- elementary step SiCl₂CH₃* + * → CH₃* + SiCl₂* on Cu(111): harmonic transition-state theory on optB88-vdW//rev-vdW-DF2 (remark: the same calculation in rev-vdW-DF2 missed its lab check on barriers) 200 °C forward rate constant, log10(k/s⁻¹) -1.2, 300 °C forward rate constant, log10(k/s⁻¹) 1.2, 400 °C forward rate constant, log10(k/s⁻¹) 2.8, log10 k_b (s⁻¹ per site, unit coverages) at 300 °C 9.5
- magnesium oxide (MgO), Mn at the Mg position (MnMg), 1×10^20 uncharged defects per cm³, each with 5 unpaired electrons: PBEsol (partly with r2SCAN force constants) + T-matrix and Boltzmann transport (remark: the same calculation in r2SCAN missed its lab check; leaves out scattering by the defect's spin or reorientation) lattice thermal conductivity at room temperature with a boundary scattering length of 20 nm 18.3 W m-1 K-1, lattice thermal conductivity at room temperature with a boundary scattering length of 100 nm 28.8 W m-1 K-1, lattice thermal conductivity at room temperature with a boundary scattering length of 1000 nm 38.0 W m-1 K-1
- carbon (C) (No. 227), relaxed [100] tensile loading at a fixed hydrostatic pressure of 8 GPa, with the pressurized crystal as the stress and strain reference: DFT (r2SCAN) transverse strain ε_[010] under an applied tensile strain of 45% 3.1 %
- gas-phase reaction AsH2(NCO) → AsH + HNCO: ωB97M-V//PBE0-D3(BJ) (remark: not checked against measurements; the products need a change of spin) ΔH‡ (298 K), one step 214.3 kJ mol⁻¹, G_TS − G_reactants at 298 K and 1 bar, single step 214 kJ mol⁻¹, G_TS − G_reactants at 500 K and 1 bar, single step 213 kJ mol⁻¹, G_TS − G_reactants at 700 K and 1 bar, single step 212 kJ mol⁻¹
- gas-phase reaction SbH2(OSiMe3) → SbH2 + OSiMe3: ωB97M(2)//PBE0-D3(BJ) (remark: not checked against measurements) bond-breaking enthalpy at 298 K 341.0 kJ mol⁻¹
- loss of one H atom from adsorbed SiHBr₂ to the surface, forming SiBr₂* and H*, on Si-terminated WSi₂(112) in the tetragonal phase: rev-vdW-DF2 (remark: this method missed its lab check) activation energy from the adsorbed reactant 0.50 eV
- a free-standing (100) film of 6 cation layers cut from body-centred tetragonal (P42/mnm) ZnO, indexed on a 5.5 × 5.5 × 3.3 Å cell, bare: r2SCAN+rVV10 (remark: the same calculation in HSE06 missed its lab check; the k-mesh can miss a band edge) bulk-referenced ionization potential (average of the two surfaces) 6.08 eV
- polar dissociation of an isolated LaOCl molecule to LaO⁺ and Cl⁻ by electron impact: PBE0-D3(BJ)//ωB97X-D3(BJ) (remark: not checked against measurements) thermodynamic threshold (T = 0 K) 6.64 eV
- aqueous [Si(C₂H₂O₃)(OH)₃]⁻ ion, trigonal bipyramidal, singlet, ligand bound by 1 alcohol O and 1 carboxyl O; ligand, in any protonation state: glycolate: ωB97M-V/SMD//B3LYP-D4 with no outer waters Si partial atomic charge (IAO) 1.87 e, intrinsic atomic orbital charge on the glycolate ligand -1.26 e, average intrinsic atomic orbital (IAO) charge per OH ligand -0.54 e, highest IAO charge on any H atom 0.405 e
- gaseous Mo(iPrCp)⁻, septet, anion of: (isopropylcyclopentadienyl)molybdenum: ωB97M-V//ωB97X-D3(BJ) (remark: the singlet is spin-contaminated, so the true gap may differ much) electronic energy of the singlet relative to the septet 0.63 eV
- gas-phase reaction Sc(Me-amd)3 → Sc(CH3NC(CH3)NCH2)(Me-amd)2 + H, Me-amd: N,N'-dimethylacetamidinate: optB88-vdW//PBE0-D3(BJ) (remark: not checked against measurements) molar reaction enthalpy at 298 K 338.6 kJ mol⁻¹
- clean Ru(0001), reaction Hf(NMe2)4 → Hf(NMe2)3* + NMe2* (Hf(NMe2)4 = tetrakis(dimethylamido)hafnium) at a full inhibitor layer of C6H6 (bound by C6H6 → C6H6*; 2.5 per nm²), less one molecule per cell,, 1.57 nm² surface unit cell: r2SCAN+rVV10 (remark: not checked against measurements; the inhibitors move aside, over an unknown barrier) TS energy relative to separated reactants -0.65 eV, activation barrier from the adsorbed state 0.43 eV, change in transition-state energy on inhibition, inhibited minus uninhibited, most favourable site on each surface 2.54 eV, ΔE_rxn (separated reactants → adsorbed products) -1.12 eV
- RuCp2 adsorbed on bare β-Ga2O3(010), non-dissociative adsorption, θ = 0.73 nm⁻²: r2SCAN+rVV10 (remark: the surface is metastable, as it has a lower form) total Bader charge summed over the adsorbate atoms, net of nuclear charge 0.28 e, shift in the local vacuum level above the surface upon adsorption -1.39 eV
- free pair of neutral lithium and iridium atoms, state: lowest found, energy reference: free atoms: scalar-relativistic ωB97M-V (remark: not checked against measurements; lacks spin-orbit coupling, which matters here) interaction potential at an internuclear distance of 1.3 Å 6.108 eV, interaction potential at an internuclear distance of 1.4 Å 3.504 eV, interaction potential at an internuclear distance of 1.5 Å 1.805 eV, interaction potential at an internuclear distance of 1.6 Å 0.611 eV, interaction potential at an internuclear distance of 1.8 Å -1.051 eV, interaction potential at an internuclear distance of 2 Å -1.923 eV
- hydrogenated amorphous silicon-carbon alloy (a-SiC:H) with 42 at.% H (model composition Si₄₀C₄₄H₆₀), reaction Si-CH3 + H2O → Si-OH + CH4 of one molecule with one Si-CH3 bond, at one 1.88 Å bond picked as typical, with the attacked Si bonded to 1 H and 3 C, and the leaving C to 3 H and 1 Si at angles of 109°, 111° and 115° to the bond, at the transition state: r2SCAN+rVV10 (remark: the glass is a bond-switching model) imaginary-mode wavenumber with the rest of the host held rigid 1017 cm^-1, internuclear distance r between the attacked silicon and the leaving carbon 2.21 Å, Si–O distance (attacked atom to the molecule's O) 1.97 Å, distance between the attacking molecule's oxygen and the transferring hydrogen 1.12 Å, distance between the leaving-group carbon and the transferring hydrogen 1.42 Å
- silicon (Si), pair made of substitutional Ge and a H interstitial defect (Ge_{Si}–Hᵢ), total magnetic moment 0 μB for q = +1 and 1 μB for q = 0: HISS (remark: one charge is never the lowest (negative U); such barriers missed their lab check, and real ones can be far lower) E_b (Marcus), electron capture, q = +1 0.10 eV
- free pair of neutral fluorine and lead atoms, lowest-lying state found, central collision (b = 0), energy in the centre-of-mass frame: scalar-relativistic LDA (remark: not checked against measurements) distance of closest approach at 300 eV 0.742 Å, distance of closest approach at 1000 eV 0.523 Å, distance of closest approach at 3000 eV 0.3547 Å
- non-polar orthorhombic (Pbcn) HfO2 with Al on 6.25% of the cation sites and compensating vacancies on 1.56% of the O sites, with the dopants filling adjacent cation planes in turn, normal to the polar phase's c axis, stress-free, Hf30Al2O63 cell: r2SCAN+rVV10 volume per cation 35.91 Å³
- lone iridium adatom on suspended monolayer 1H-MoS₂ with one Mo and three of its coordinating S atoms missing, cut from the upper surface: RPBE on r2SCAN+rVV10 geometries (remark: the same calculation in r2SCAN+rVV10 missed its lab check; the top is a crossing of two electronic states) transition-state energy relative to the isolated atom, for passage through the sheet -7.14 eV, energy at the through-sheet saddle point with respect to an adatom on the defect-free sheet -4.70 eV
- the reaction N2H4* → 2 NH2* on Ir(111) precovered with 7.8 NH per nm², 1.03 nm² cell: harmonic transition-state theory on r2SCAN+rVV10//rev-vdW-DF2 (remark: the same calculation in rev-vdW-DF2 missed its lab check on clean surfaces' barriers; the barrier may be too high, as the path starts above the reactants' lowest state; the layer rearranges into a higher form than its reference, and a lower one may exist; any barrier to entering the layer is left out) log10 of the reactive sticking probability at 300 °C, assuming no blocking by the layer -0.6
- aqueous cleavage of the Si-As bond of Si(OH)3-AsH2 (a cluster model of arsenic-doped silicon) by HF, extra explicit waters: 3, etchant: 1 M, mechanism: associative: PBE0-D3(BJ)/SMD//B3LYP-D4 (remark: this method missed its lab check) effective activation Gibbs energy at 25 °C (maximum rise above the lowest preceding minimum, reactants included) 58.6 kJ mol⁻¹, decadic logarithm of the Eyring–Polanyi rate per bond in s⁻¹ at 25 °C with etchant at 1 mol dm⁻³ 2.5
- cassiterite (tin dioxide), Cu at the Sn position (CuSn), most stable configuration of each charge state: hybrid DFT (HSE06) (remark: the spin is unsure; the supercell may bias an open shell's anisotropy; not checked against measurements) biaxial strain coefficient of the formation energy, (001) plane, tensile strain positive, charge state q = 0 62 meV/%, formation energy change per unit tensile strain under [100] uniaxial stress, defect charge 0 13 meV/%
- a-Al₂O₃ slab with 7.2 surface OH per nm², butyltrihydroxysilane adsorbed, cell footprint 1.11 nm², gas pressure set to 10 Pa: transition-state theory on HSE06-D3(BJ)//r2SCAN+rVV10 (remark: not checked against measurements; one patch of a glass that a learned potential made; the slab has a lower form) log10 of the equilibrium fractional coverage by the intact molecule at 250 °C, ignoring reactions 0.0
- InGaZnO₄ (amorphous), O atom (bonded to 3 In and 1 Ga; 3.29 Å from the defect) at interstitial H (charge -1; as H on metal; nearest metals Zn at 1.7 Å, In at 1.9 Å, Zn at 2.4 Å, In at 3.1 Å and Ga at 3.5 Å): DFT (r2SCAN) (remark: not checked against measurements; a learned potential made the glass; usually not the lowest form at this charge; without the cell's charged background, about 0.2 eV higher per unit of positive charge; with the core hole its sign may differ) O 1s binding energy shift in the initial-state approximation, relative to the O mean in the pristine film 0.20 eV, initial-state oxygen 1s core-electron binding energy minus that of the same atom without the defect -0.17 eV
- cluster of 2 W atoms on freestanding single-layer MoS₂ with one S vacancy per 16 top-layer S sites, without surface reaction: r2SCAN+rVV10 (remark: this method missed its lab check; only one of the forms has an atom in the vacancy; rests on an intact structure that is metastable against reacting with the surface; the flat form isn't level) energy of the heaped or upright form less the flat-lying form 3.60 eV
- the gas-phase ion-pair formation e⁻ + H3PO4 → HOPO2OH⁻ + H⁺ + e⁻, parent molecule: phosphoric acid: CCSD(T)//ωB97X-D3(BJ) (remark: not checked against measurements) thermodynamic threshold (T = 0 K) 14.19 eV
- the gas-phase dissociative ionization e⁻ + AlH3(PMe3) → AlH3 + PMe3⁺ + 2 e⁻: r2SCAN-D4//ωB97X-D3(BJ) (remark: not checked against measurements) thermodynamic threshold (T = 0 K) 8.75 eV
- α-quartz SiO2(10-10) with 7.6 vicinal silanols per nm², etch step (*O)3Si(OH) + HF(g) + NH3(g) → (*O)2SiF(OH) + *OH + NH3(g) (HF breaking the Si-O back bond, with NH3 as the proton's relay), 1.31 nm² supercell: rev-vdW-DF2//r2SCAN+rVV10 (remark: not checked against measurements) simultaneous adsorption energy of both reactant molecules (below zero when bound) -1.35 eV, ΔE_rxn with reactants and products at infinite separation 0.53 eV, reaction energy ΔE at the most favourable site found (isolated reactants to isolated products) -0.36 eV, ΔE (separated reactants → adsorbed products) 0.03 eV
- clean W(110), reaction Hf(NMe2)4 → Hf(NMe2)3* + NMe2* (Hf(NMe2)4 = tetrakis(dimethylamido)hafnium) at a full inhibitor layer of (diethylamino)trimethylsilane (bound by SiMe3(NEt2) → SiC7H18N* + ½ H2; 2.0 per nm²), 1.48 nm² surface unit cell: rev-vdW-DF2//r2SCAN+rVV10 (remark: not checked against measurements; other bonds change too; the inhibitors move aside, over an unknown barrier) ΔE_rxn (separated reactants → adsorbed products) 1.14 eV
- calcium- and zirconium-codoped wurtzite GaN, with 8.33% and 8.33% of cation sites occupied, respectively, zero pressure, one Ga₄₀Ca₄Zr₄N₄₈ SQS: DFT (LDA) (remark: not checked against measurements) stiffened longitudinal acoustic velocity along c 7.28 km/s
- amorphous SiO₂ with one OH group to six Si, containing one interstitial Mg atom, total cell charge +2, mean over cells of the lowest-energy site: DFT (r2SCAN) (remark: this method missed its lab check; the glass is a bond-switching model) minimum interatomic distance to Mg 2.04 Å
- Cl₂ on 2×1-reconstructed Si₀.₅Ge₀.₅(100) with both atoms of each dimer capped by one H, non-dissociative adsorption, θ = 0.82 nm⁻²: r2SCAN+rVV10 (remark: one random arrangement of the alloy; at best metastable, as a reacted form is lower in r2SCAN+rVV10) total Bader charge summed over the adsorbate atoms, net of nuclear charge -0.16 e, shift in the local vacuum level above the surface upon adsorption 0.29 eV